TiN (Fm-3m), A step (close-packed, with a square microfacet) on the Ti-ended (111) surface, unreconstructed, one layer high, from the vicinal (223) surface with terraces 12.0 Å wide, lowest-energy edge termination in PBEsol at midway chemical potentials, whose least coordinated atom is N with 3 neighbours, with 1.3 more N atoms per period than the crystal and its terraces would have, for the N atom with 3 neighbours within 2.53 Å; PBEsol; outward displacement from the bulk position normal to the vicinal surface: -0.17 angstrom; average bond length change relative to bulk: -9.0 %